Computed values

1. Bi₂S₂Se (space group R3̄m): MACE-MPA-0+D3(BJ) (machine-learned potential) Voigt–Reuss–Hill shear modulus 15.16 GPa, E_Hill 38.55 GPa, elastic stiffness c11 68.57 GPa, elastic stiffness c12 26.58 GPa, elastic stiffness c13 17.72 GPa, elastic stiffness c33 26.32 GPa